DFT results

hydroxylated anatase TiO2(001) (4.7 terminal OH nm⁻²), reaction O-H* + SiCl4 → O-SiCl3* + HCl (first ligand exchange), 1.28 nm² cell / r2SCAN+rVV10 (remark: a more strongly bound state lies off this path) / zero-point correction to the adsorption energy before reaction 0.02 eV
Si(111) with one Br bonded to every outermost Si atom, etch step (*Si)3SiBr + Br(g) → (*Si)2SiBr2 + *Si• (Br• breaking the Si-Si back bond), 1.15 nm² cell / r2SCAN+rVV10 (remark: without the halogen atom's spin-orbit coupling) / zero-point correction to the adsorption energy before reaction 0 eV
β-Si3N4(0001) terminated with 6.0 NH2 and 6.0 NH groups per nm², reaction N-SiH2(NEt2)* + NH2 → N-SiH(NEt2)* + NH3 (hydrogen abstraction by a radical; following N-H* + SiH2(NEt2)2 → N-SiH2(NEt2)* + HNEt2; the grafted Si is bonded to one NH of the surface), 1.50 nm² cell / r2SCAN+rVV10 (remark: no other adsorption site was searched) / zero-point correction to the adsorption energy before reaction 0.04 eV
amorphous SiO2 with 1.4 free OH per nm², etch step (*O)2SiF2 + HF(g) → (*O)SiF3 + *OH (HF breaking the Si-O back bond, with a neighbouring group of the surface as the proton's relay; once the site has reacted with 1 HF), at the Si that starts bonded to F at 1.58, F at 1.58, O at 1.59 and O at 1.60 Å, whose 1.60 Å bond breaks, 1.45 nm² cell / r2SCAN+rVV10 (remark: one patch of a glass that a learned potential made; one site of one small amorphous model; the surface is metastable, as it has a lower form) / zero-point correction to the adsorption energy before reaction 0.08 eV
NH2/H-terminated AlN(10-10) (one NH2 per surface Al, one H per surface N), reaction N-AlMe(OiPr)* + N → N-Al(OiPr)(CH2)* + NH (hydrogen abstraction by a radical; following N-H* + AlMe2(OiPr) → N-AlMe(OiPr)* + CH4; the grafted Al is bonded to one N and one NH2 of the surface), 0.93 nm² cell / r2SCAN+rVV10 (remark: no other adsorption site was searched) / zero-point correction to the adsorption energy before reaction 0.02 eV
uncovered monoclinic HfO2 (-111), ligand transfer O* + Hhfac → O-H* + hfac*, which hands hfac to a top Hf atom (originally bonded to 6 O), 1.31 nm² cell / r2SCAN+rVV10 / zero-point correction to the adsorption energy before reaction -0.01 eV / zero-point correction to the reaction energy (from the separated reactants to the product) 0.00 eV
Si(001) 2×1 surface, H-terminated away from the reaction site, with one P atom in the nearest top-layer site of the same kind not bonded to the reaction site, reaction Ge2H6(g) → GeH3* + GeH3* (dissociative adsorption) at the two atoms of one dimer (bare Si and bare Si), no H on P, 2.36 nm² cell / r2SCAN+rVV10 / zero-point correction to the adsorption energy before reaction 0.01 eV / zero-point correction to the reaction energy (from the separated reactants to the product) 0.03 eV
otherwise H-covered Si(001)-2×1, reaction B2H6(g) → BH3* + BH3(g) (dissociative adsorption; one BH3 stays on the Si atom) at the two atoms of one dimer (bare Si and bare Ge), 2.36 nm² cell / r2SCAN+rVV10 / zero-point correction to the adsorption energy before reaction 0.02 eV / zero-point correction to the reaction energy (from the separated reactants to the separated products) -0.17 eV
otherwise H-covered Si(001)-2×1, with one Ga atom in the nearest like top site that isn't bonded to the site, reaction B2H6(g) → BH3* + BH3(g) (dissociative adsorption) at the two atoms of one dimer (bare Si and bare Si), no H on Ga, 2.36 nm² cell / r2SCAN+rVV10 / zero-point correction to the adsorption energy before reaction 0.03 eV / zero-point correction to the reaction energy (from the separated reactants to the separated products) -0.18 eV
clean rutile SnO2(110) surface, ligand transfer O* + CCl4 → O-CCl3* + Cl*, which hands Cl to a top Sn atom (originally bonded to 5 O), 1.29 nm² cell / r2SCAN+rVV10 (remark: sensitive to the slab's thickness) / zero-point correction to the adsorption energy before reaction 0.02 eV
otherwise H-covered 4H-SiC(11-20), reaction SiH3Cl(g) → SiH3* + Cl* (dissociative adsorption; SiH3 goes to the C atom and Cl to the Si atom) at two bonded surface atoms (bare Si and bare C), 1.07 nm² cell / r2SCAN+rVV10 / zero-point correction to the adsorption energy before reaction 0.05 eV / zero-point correction to the reaction energy (from the separated reactants to the product) 0.11 eV